DFT results

According to r²SCAN, V4WRu (P4/mmm, #123) has a resistivity from phonons at 300 K (in the basal plane) of 7.521 μΩ cm, a resistivity from phonons at 300 K (along c) of 12.39 μΩ cm, an electron-phonon coupling constant λ of 0.288 and an electrons' mean free path at 300 K of 11.68 nm.